Calculated properties

| formula | symmetry | system | theory | result |
|---|---|---|---|---|
| Ba2Bi2O5 | Ima2, no. 46 | -1.5% biaxial strain in the (001) plane | GGA-PBEsol | energy relative to the unstrained cell 3.756 meV/atom; mean in-plane stress, positive in tension -2.035 GPa |
| Zr3Co4Ge2Si2 | Immm, no. 71 | - | r2SCAN+rVV10 | formation energy -0.74 eV per atom |